r2SCAN ΔSCF on r2SCAN+rVV10 geometries predicts that an F atom (in F5W; bonded to W; one of 2 alike) of reacted WF6 (split into F5OW (with O from the slab, on Hf) and F (on Hf)) on bare monoclinic HfO2(001) (coverage 0.95 per nm²) (remark: not checked against measurements; the surface is metastable, as it has a lower form; other products may be lower; less sure, as electrons probably drifted into a level that the hole pulls down) has a core-level F 1s binding-energy shift (relative to F bonded to W in gaseous WF6) of -1.11 eV and a final-state (screening) part of the F 1s shift (relative to F bonded to W in gaseous WF6) of -1.28 eV.

RPBE on rescaled r2SCAN geometries predicts that the N–vacancy complex in Mo (Im-3m) (vacancies in thermal equilibrium, N2 partial pressure of 1 bar, neglecting compound formation) (remark: not checked against measurements) has a log10 of the solubility in N atoms per host atom (100 °C) of -29.1, a log10 of the solubility in N atoms per host atom (400 °C) of -17.8 and a log10 of the solubility in N atoms per host atom (800 °C) of -12.5.

optB88-vdW//rev-vdW-DF2 predicts that the reaction 1/2 IrAl(s) + Al(CH3)3(g) → 1/2 IrAl3(s) + 3/4 C(s) + 9/4 CH4(g) (remark: this method missed its lab check, putting depositions too far uphill) has an electronic reaction energy of -1.52 eV, a reaction free energy with each gas at 1 bar (200 °C) of -1.87 eV, a reaction free energy with each gas at 1 bar (300 °C) of -1.94 eV and a reaction free energy with each gas at 1 bar (400 °C) of -2.01 eV.

CCSD(T)//ωB97X-D3(BJ) predicts that the gas-phase electron-impact dissociative ionization RhH2F + e⁻ → H⁺ + RhHF + 2e⁻ (remark: not checked against measurements; a species has a lower, rearranged form) has a thermochemical threshold energy at 0 K of 16.43 eV.

scalar-relativistic r2SCAN gives a pair of neutral Ge and Ir atoms in vacuum (projectile: Ge, target: Ir at rest, energy: lab frame, scattering: classical, potential: repulsive part, state: lowest found) (remark: not checked against measurements) a nuclear stopping cross section (at 138 eV) of 251 eV Å², a nuclear stopping cross section (at 413 eV) of 495 eV Å², a nuclear stopping cross section (at 1378 eV) of 937 eV Å² and a nuclear stopping cross section (at 4134 eV) of 1580 eV Å².

ωB97M-V//ωB97X-D3(BJ) gives the loss of Cl⁻ from SnCl2(NH2) on gas-phase electron attachment to leave neutral SnCl(NH2) (remark: not checked against measurements) a thermochemical threshold energy at 0 K of -1.66 eV.

RPBE//r2SCAN+rVV10 gives the ligand transfer F* + Hacac → acac* + HF, which hands acac to a top Al atom (originally bonded to 2 O and 2 F) on fluorinated α-Al2O3(0001) with 10.2×10¹⁴ F/cm² (1.37 nm² slab cell) (remark: r2SCAN+rVV10 missed its lab check on barriers; the starting site has a lower form) an activation barrier (from the adsorbed state) of 0.87 eV, a transition-state energy (relative to the separated reactants) of 0.37 eV and a reverse barrier (from the adsorbed products) of 0.86 eV.

r2SCAN predicts that a Ge dangling bond (backed by two Ge and one O) near the interface of GeO2 on Ge(001) (0.9 Å into the Ge from interface 1, total charge 0, reaction: Ge-H + H2O → Ge-OH + H2) (remark: one path at one site in one model; an end point may not be fully relaxed; more than one step, with one saddle converged; not checked against measurements) has an energy of the transition state relative to the neutral passivated site alone and H2O in the gas of 1.13 eV.